{"compound": "Ba2BiTaO6", "space_group": "Pmm2, No. 25", "method": "revPBE", "remark": "doubtful", "direction-averaged hole mass m_h (harmonic mean) [mₑ]": 1.104}
{"compound": "ordered Cs0.5Na0.5F", "space_group": "R-3m, No. 166", "system": "+1.5% biaxial strain parallel to (0001), zero out-of-plane strain", "method": "revPBE", "remark": "doubtful", "direction-averaged hole mass m_h (harmonic mean) [mₑ]": 3.323}